Simulation summary

Crystal  Symmetry  Method  Result
Y2AuGa8  P4/mmm  DFT-r2SCAN  unscreened plasma energy of free electrons 5.21 eV; least unscreened plasma energy over polarisations 3.89 eV; lowest plasmon 13.97 eV; plasmonic quality −ε1/ε2 at 633 nm 0.25; sunlight absorbed by an opaque piece 29 %; daylight through a 10 nm film 14 %
Nb2VW  Fm-3m, no. 225  DFT-r2SCAN  unscreened plasma energy of free electrons 5.14 eV; lowest plasmon 11.40 eV; sunlight absorbed by an opaque piece 36 %; daylight through a 10 nm film 18 %; mean interband ε2 from 800 to 2500 nm 50
Nb5Ni4As4  I4/m, no. 87  DFT-r2SCAN  unscreened plasma energy of free electrons 2.25 eV; least unscreened plasma energy over polarisations 2.19 eV; lowest plasmon 21.24 eV; sunlight absorbed by an opaque piece 44 %; daylight through a 10 nm film 21 %; width of hyperbolic range 0.00 eV
LaAuAl  P-6m2, no. 187  DFT-r2SCAN  unscreened plasma energy of free electrons 2.88 eV; least unscreened plasma energy over polarisations 2.69 eV; lowest plasmon 12.10 eV; plasmonic quality −ε1/ε2 at 633 nm 0.11; sunlight absorbed by an opaque piece 45 %; daylight through a 10 nm film 30 %